crystal, symmetry, system, method, remark, result
trigonal InAl2P2As, "P3m1, No. 156", applied [1-100]–[11-20] shear of +1.12%, DFT (PBE), -, hole effective mass (harmonic mean over directions) 0.221 m₀; total energy per atom referenced to zero strain 0.378 meV per atom; shear stress τ 0.460 GPa
rhombohedral SnIn2GeO6, "R3, No. 146", -, DFT (PBEsol), -, calculated density 6.698 g/cc; average nearest-neighbor distance 2.004 Å; unit-cell parameter a 5.435 Å; c lattice constant 15.03 Å; mean distance between the tin site and the 3 closest atoms 2.228 Å
B1 NbC, -, -, WC, -, "near-Fermi-level density of states (DOS, window half-width ≈ 0.2 eV) 0.359 states/eV per atom; average electron speed at the Fermi level 8.192 10⁵ m/s"
cubic Tl3PBr6, "Fm-3m, No. 225", at 1 GPa, DFT (PBE), -, unit-cell parameter a 11.11 Å; calculated density 5.446 g/cc; average nearest-neighbor distance 2.876 Å; average distance from the Tl site to its first coordination shell 3.746 Å
InB3N2P2, Pmm2, -, PBE+D3(BJ), -, volume 14.3 Å³/atom
ScMnBO4, Pmc21, -, PBE+U, -, unit-cell parameter a 3.321 Å; lattice constant b 9.677 Å; c lattice constant 9.710 Å
monoclinic ordered W0.75Mo0.25Si2, "C2/m, No. 12", -, DFT-LDA, doubtful: it includes the strain energy of another functional's geometry, enthalpy of formation -0.47 eV/atom
monoclinic In6GaAlN8, "Pm, No. 6", -, PET-OMAD-S (machine-learned potential), -, VRH shear modulus G 56.19 GPa; modulus of elasticity (Hill average) 148.8 GPa
orthorhombic Sn4SSe2Te, "Pmmm, No. 47", -, SevenNet-0 (machine-learned potential), -, volume 28.3 Å³/atom
Sn3S4Se2, -, isolated sheet, GLLB-SC, doubtful, electron effective mass 0.37 m₀
ScAuGa, P63mc, -1.6% biaxial strain in the (0001) plane, PET-MAD-S 1.6 (machine-learned potential), -, volume 18.3 Å³/atom
orthorhombic SiPCl, "Ima2, No. 46", at 1 GPa, HSE06@PBE, -, theoretical minimum direct energy gap 2.256 eV